DFT results

La2Pd4P3 (#119); r²SCAN; shear modulus: 49.9 GPa; Young's modulus: 132 GPa; Poisson ratio: 0.33; density: 7.77 g/cm³; hydrostatic bulk modulus: 127 GPa; universal anisotropy index: 0.18
AcGaNpO6 (#149); r2SCAN+U; magnetic moment: 0.11 μB/atom
SrAgGe2 (#62); r²SCAN; permittivity at 633 nm (ε1): 6.2; permittivity at 633 nm (ε2): 13
BiV3O9 (#20); r²SCAN; mean Bader basin volume (Bi): 17.4 Å³; mean Bader basin volume (V): 7.7 Å³; mean Bader basin volume (O): 17.2 Å³